First-principles data

## reaction Cu(P(CH3)3)(Cp)* → Cu(P(CH3)3)* + (Cp)* on Al-terminated θ-CuAl2(001)
rev-vdW-DF2 results
remark: the saddle has no imaginary mode on a rigid slab
r(Cu···C) of the scissile bond in the transition structure: 2.60 Å
transition-state net Bader charge of the adsorbate: -1.26 e
ΔE_ZPE‡ for the forward reaction: -0.01 eV